First-principles data

According to RPBE//r²SCAN+rVV10, the reaction SiH2Cl2(g) → SiHCl2* + H* (dissociative adsorption) at the two atoms of one dimer (bare Si and bare Si) on clean Si<sub>0.5</sub>Ge<sub>0.5</sub>(001)-(2×1) at the in-plane lattice constant of Si (−2.0% strain) (slab model with a 2.36 nm² lateral cell) (remark: r2SCAN+rVV10 missed its lab check on barriers; one random arrangement of the alloy) has an activation energy with respect to the adsorbed reactant of 0.24 eV, an E<sub>TS</sub> − E(separated reactants) of 0.45 eV, a reverse barrier of 1.97 eV and an energetic span δE, max(E<sub>j</sub> − E<sub>i</sub>) with state j after state i of 0.45 eV. According to r²SCAN+rVV10, the reaction Ru(tmm)(CO)3 → C7H5O3Ru* + H* (by C-H scission, on the surface's metal atoms; Ru(tmm)(CO)3 = tricarbonyl(trimethylenemethane)ruthenium) on Ru(0001)-(2×2)-O (0.25 ML, hcp sites) (1.01 nm² of surface per supercell) (remark: this method missed its lab check on barriers) has an energy barrier with respect to the adsorbed state of 1.26 eV and an energy of the transition state with respect to the separated reactants of -2.12 eV.